First-principles data

compound	case	functional	remark	weakening of adsorption relative to the clean surface (positive if weaker) [eV]
SiH$_{3}$CH$_{3}$ on Si-terminated Mo$_{3}$Si(110) with 8.9 Cl atoms per nm² preadsorbed	A = 1.35 nm²	optB88-vdW//rev-vdW-DF2	the same calculation in rev-vdW-DF2 missed its lab check on clean surfaces; it binds differently on the clean surface	1.04
Ru(dmpd)2 adsorbed on Ru(10-15) precovered with 5.9 NH per nm²	1.69 nm² cell, dmpd: 2,4-dimethylpentadienyl	RPBE//rev-vdW-DF2	the same calculation in rev-vdW-DF2 missed its lab check on clean surfaces; the layer rearranges into a higher form than its reference, and a lower one may exist; an adsorbed state may be short-lived; the search may have missed a lower arrangement of the layer	3.06
TiBr$_{4}$ adsorbed on the CH$_{3}$-precovered, Si-terminated C54-TiSi$_{2}$(111) surface (8.8 CH$_{3}$/nm²)	A = 1.36 nm²	r²SCAN+rVV10//rev-vdW-DF2	the same calculation in rev-vdW-DF2 missed its lab check on clean surfaces; the surface itself rearranges; an adsorbed state may be short-lived; may include a further rebuilding of the surface; it binds differently on the clean surface	0.37
SiH$_{3}$Cl* on Co/Si-terminated CoSi(100) precovered with 8.5 Cl*/nm²	A = 1.17 nm²	RPBE//rev-vdW-DF2	the same calculation in rev-vdW-DF2 missed its lab check on clean surfaces; the surface itself rearranges; an adsorbed state may be short-lived; it may split as it lands; it binds differently on the clean surface	0.87